Simulation summary

ZrTi2Ni2Pd2As4 (Pm) by r²SCAN => d$_{NN}$(Ni–As) 2.37 Å, d$_{NN}$(Pd–As) 2.45 Å, d$_{NN}$(Ti–As) 2.49 Å, d$_{NN}$(Zr–As) 2.69 Å
monoclinic Li$_3$NpS$_4$ (No. 13) by r²SCAN => modulus of the Np atomic spin moment with SO coupling 2.15 μB
tetragonal BiCmO$_2$Cl$_2$ (No. 99) by r²SCAN => hole effective mass m$_h$* in the (001) plane 2.5 m_0, hole eff. mass (c direction) 29 m_0
trigonal Rb$_2$Np(PO$_4$)$_2$ (No. 147) by r²SCAN => formation enthalpy -2.78 eV/atom